crystal & space group & functional & remark & energy per atom referenced to the P21/m structure [meV per atom] \\
\hline
BiSb & R3m & PBEsol & doubtful: it includes the strain energy of another functional's geometry & -17.86 \\